Simulation summary

compound  space group  system  theory  formation energy per atom [eV per atom]
orthorhombic Ac2KSbTe5  Pmm2, orthorhombic  -  r²SCAN+rVV10  -1.29
rhombohedral SnBaSbH  R3m, rhombohedral  -  HSE06  -0.55
cubic Nb6Sc2C7  P4332, cubic  nonmagnetic calculation  r2SCAN  -0.77
rhombohedral Cu2ScLi2As2  R-3m, rhombohedral  -  PBEsol  -0.64